First-principles data

r2SCAN run on monoclinic AgPd2AuO4 (P2/m) finished: mean Bader basin volume (Ag) = 17.2 Å³, mean Bader basin volume (Pd) = 13.1 Å³, mean Bader basin volume (Au) = 21.9 Å³, mean Bader basin volume (O) = 10.1 Å³
r2SCAN run on tetragonal NiPd4Zn5 (P4/mmm) finished: mean Bader basin volume (Ni) = 12.5 Å³, mean Bader basin volume (Pd) = 16.6 Å³, mean Bader basin volume (Zn) = 11.2 Å³
r2SCAN+U run on triclinic Mo2Si4O7(PO4)4 (P-1) finished: mean Bader basin volume (Mo) = 9.8 Å³, mean Bader basin volume (Si) = 2.7 Å³, mean Bader basin volume (P) = 2.7 Å³, mean Bader basin volume (O) = 17.0 Å³
r2SCAN run on tetragonal ZrTiAg4 (P4/mmm) finished: mean Bader basin volume (Zr) = 15.5 Å³, mean Bader basin volume (Ti) = 11.8 Å³, mean Bader basin volume (Ag) = 20.2 Å³
r2SCAN+U run on Sr3NiIrO6 (R-3c) finished: mean Bader basin volume (Sr) = 15.9 Å³, mean Bader basin volume (Ni) = 10.9 Å³, mean Bader basin volume (Ir) = 11.6 Å³, mean Bader basin volume (O) = 13.0 Å³
r2SCAN run on tetragonal Ca2RhPd3Ga4 (P-4m2) finished: mean Bader basin volume (Ca) = 13.9 Å³, mean Bader basin volume (Rh) = 21.6 Å³, mean Bader basin volume (Pd) = 23.3 Å³, mean Bader basin volume (Ga) = 16.5 Å³
r2SCAN+U run on orthorhombic SrCoF4 (Ama2) finished: mean Bader basin volume (Sr) = 18.0 Å³, mean Bader basin volume (Co) = 8.9 Å³, mean Bader basin volume (F) = 14.6 Å³
r2SCAN run on orthorhombic BaSm2O4 (Pnma) finished: mean Bader basin volume (Ba) = 23.0 Å³, mean Bader basin volume (Sm) = 15.7 Å³, mean Bader basin volume (O) = 15.4 Å³
r2SCAN run on Nb3AsS3 (P63/m) finished: mean Bader basin volume (Nb) = 13.5 Å³, mean Bader basin volume (As) = 20.6 Å³, mean Bader basin volume (S) = 24.3 Å³
r2SCAN run on orthorhombic BaNiCrS3 (Cmcm) finished: mean Bader basin volume (Ba) = 24.9 Å³, mean Bader basin volume (Ni) = 11.5 Å³, mean Bader basin volume (Cr) = 10.5 Å³, mean Bader basin volume (S) = 24.3 Å³
r2SCAN run on Nb4SnC2Se (P-6m2) finished: mean Bader basin volume (Nb) = 13.3 Å³, mean Bader basin volume (Sn) = 25.1 Å³, mean Bader basin volume (C) = 11.8 Å³, mean Bader basin volume (Se) = 21.1 Å³
r2SCAN run on tetragonal CuAu5Zn4 (P4/mmm) finished: mean Bader basin volume (Cu) = 11.1 Å³, mean Bader basin volume (Au) = 19.6 Å³, mean Bader basin volume (Zn) = 11.2 Å³
r2SCAN+U run on monoclinic Ba2CaCuGa2F14 (C2/c) finished: mean Bader basin volume (Ba) = 23.4 Å³, mean Bader basin volume (Ca) = 11.3 Å³, mean Bader basin volume (Cu) = 9.1 Å³, mean Bader basin volume (Ga) = 6.4 Å³, mean Bader basin volume (F) = 13.5 Å³
r2SCAN run on orthorhombic Ru6ZnGa5 (Cmmm) finished: mean Bader basin volume (Ru) = 16.2 Å³, mean Bader basin volume (Zn) = 10.5 Å³, mean Bader basin volume (Ga) = 10.9 Å³
r2SCAN+U run on tetragonal CoTiTaO6 (P42nm) finished: mean Bader basin volume (Co) = 7.3 Å³, mean Bader basin volume (Ti) = 6.8 Å³, mean Bader basin volume (Ta) = 8.9 Å³, mean Bader basin volume (O) = 11.7 Å³
r2SCAN run on tetragonal Zr3PdIn4 (P4/mmm) finished: mean Bader basin volume (Zr) = 18.5 Å³, mean Bader basin volume (Pd) = 18.7 Å³, mean Bader basin volume (In) = 23.1 Å³
r2SCAN run on rhombohedral SrMgPdGa (R3m) finished: mean Bader basin volume (Sr) = 22.7 Å³, mean Bader basin volume (Mg) = 8.2 Å³, mean Bader basin volume (Pd) = 36.1 Å³, mean Bader basin volume (Ga) = 32.3 Å³
r2SCAN run on tetragonal Nb3VMn2 (P4/mmm) finished: mean Bader basin volume (Nb) = 15.5 Å³, mean Bader basin volume (V) = 12.8 Å³, mean Bader basin volume (Mn) = 14.5 Å³
r2SCAN+rVV10 run on monoclinic Sc3Te2Se2 (C2/m) finished: mean Bader basin volume (Sc) = 11.4 Å³, mean Bader basin volume (Te) = 39.8 Å³, mean Bader basin volume (Se) = 32.6 Å³
r2SCAN run on monoclinic Y6Rh2C (P21/c) finished: mean Bader basin volume (Y) = 20.1 Å³, mean Bader basin volume (Rh) = 39.4 Å³, mean Bader basin volume (C) = 19.3 Å³
r2SCAN+rVV10 run on monoclinic Rb4GeSiS6 (Cm) finished: mean Bader basin volume (Rb) = 28.7 Å³, mean Bader basin volume (Ge) = 13.3 Å³, mean Bader basin volume (Si) = 6.0 Å³, mean Bader basin volume (S) = 36.6 Å³
r2SCAN+rVV10 run on BaRuSb2 (Cmcm) finished: mean Bader basin volume (Ba) = 26.7 Å³, mean Bader basin volume (Ru) = 21.9 Å³, mean Bader basin volume (Sb) = 29.9 Å³
r2SCAN run on ScGa2Al3 (C2/c) finished: mean Bader basin volume (Sc) = 11.5 Å³, mean Bader basin volume (Ga) = 21.6 Å³, mean Bader basin volume (Al) = 15.6 Å³
r2SCAN run on monoclinic Ca8PdCu2 (Cm) finished: mean Bader basin volume (Ca) = 22.4 Å³, mean Bader basin volume (Pd) = 59.3 Å³, mean Bader basin volume (Cu) = 56.3 Å³